Calculated properties

Crystal; Space group; Functional; Result
C14H15NO; P-1; r²SCAN+rVV10 shifted to the HSE06 gap; "refractive index extrapolated to infinite wavelength 1.73; electronic contribution to the dielectric constant 3.01; index of refraction at 589 nm 1.77; optical anisotropy Δn in the long-wavelength limit 0.229; 589 nm birefringence 0.250; Abbe coefficient 31"
TcHICl6; P1; r²SCAN+rVV10 shifted to the HSE06 gap; "calculated absorption onset relative to the band gap 0.04 eV; absorption threshold for vertical transitions at α = 10 μm⁻¹ 2.96 eV; direct contribution to the absorption coefficient at 589 nm 0.00 per μm; theoretical maximum power conversion efficiency of a 0.5 μm thick solar cell from direct absorption 11.2 %"
CrGeOS; Amm2; r²SCAN+rVV10; "electric field gradient (EFG) V_zz at sulfur nuclei -4.83 ×10²¹ V/m²; electric field gradient asymmetry η at the sulfur nucleus 0.18; absolute value of the nuclear quadrupole coupling constant of sulfur 8.10 MHz; S NQR frequency ν_NQR (highest line) 4.07 MHz"
Zr5MnRu4; P4/mmm; r2SCAN; "400–700 nm absorption cross section per volume of a sphere in water in the small-particle limit 11 μm²/μm³; 700–1350 nm absorption cross section per volume of a sphere in water in the small-particle limit 4.7 μm²/μm³"